compound, symmetry, system, functional, result
Pt3AuS4, Cmmm, -, r2SCAN, average volume per atom 19.5 Å³ per atom
PdNb9S16 (0001) surface, P-3m1, slab: large, RPBE, ΔE_H (RPBE) 0.27 eV; adsorption energy of OH calculated with the RPBE functional 0.83 eV; relative adsorption energy Ead(H) − Ead(OH) at the RPBE level -0.56 eV
Zn3Al2Ge3As8, I-43m, -, HSE06 with spin-orbit coupling, minimum direct gap minus fundamental gap from HSE06 with spin-orbit coupling 0.00 eV; HSE06 band gap reduction due to spin-orbit coupling 0.10 eV
Mn4GaAl5, C2/m, -, r2SCAN, D_calc 4.66 g/cm3; E_hull (compound itself excluded from the hull) 67 meV atom⁻¹; cohesive energy (E_coh) 3.58 eV per atom; electronic DOS g(EF) 0.42 per eV per atom
Cs4In3AlSi2P8, I222, -, r²SCAN+rVV10, D_calc 3.94 g/cm3; E_hull (compound itself excluded from the hull) 39 meV atom⁻¹; cohesive energy (E_coh) 3.45 eV per atom
EuZnIn12Se7S7, P1, -, r²SCAN+rVV10, formation enthalpy -0.67 eV per atom
Nb14C6NTe7Se7, P3, -, r²SCAN+rVV10, net magnetization 0.00 μB/atom
MoBe2, Fd-3m, -, PBEsol, "lowest Drude plasma frequency in any crystal direction 3.32 eV; plasma frequency maximized over polarization directions 3.32 eV; plasma frequency ωp along a 3.32 eV; unscreened plasma frequency along b 3.32 eV; ωp,c 3.32 eV; rms electron velocity at the Fermi level 5.02 10⁵ m/s"